First-principles data

Within DFT-r2SCAN, CaAu2Al5 [Immm] is found to have an electronic DOS at the Fermi energy of 0.30 per eV per atom. tetragonal Hg$_{2}$IBr [I4mm] was studied in r²SCAN+rVV10, where its m$_{e}$* equals 0.27 m0. Within DFT-r2SCAN, orthorhombic Pd$_{6}$GeBi$_{2}$ [Immm] is found to have a Bi 6s electron count per atom (filled states) of 1.7, an occupied Bi 6s band center relative to the Fermi level of -11.43 eV, a Bi 6p electron count per atom (filled states) of 3.1 and an occupied Bi 6p band center relative to the Fermi level of -3.75 eV. Within r²SCAN+rVV10, Ba2Al2Sb3 [C2/m] is found to have a maximum ρλ over the transport axes of 258 ×10⁻¹⁶ Ω m². orthorhombic Sc$_{5}$Sb$_{2}$As$_{2}$ [Cmce] was studied in DFT-r2SCAN, where its DOS at the Fermi level (SOC included) equals 0.57 per eV per atom. Co2GeO4 [R-3m] was studied in r²SCAN+U, where its net magnetic moment μ equals 0.00 μ_B/atom. Within r²SCAN+U, triclinic V$_{2}$MgO$_{2}$F$_{6}$ [P1] is found to have a Curie point T$_{c}$ of 23 K, a magnetic transition temperature from mean-field theory (MFT) of 165 K, a Weiss temperature of 165 K and a magnon bandwidth of 168 meV. Cu6Zn3Sn3Se4S8 [Cm] was studied in DFT-r2SCAN, where its shear modulus μ equals 29.9 GPa, its Young's modulus E equals 79.0 GPa, its Poisson ratio equals 0.32, its ρ equals 5.00 g/cc, its bulk modulus equals 72.6 GPa and its A^U equals 0.91.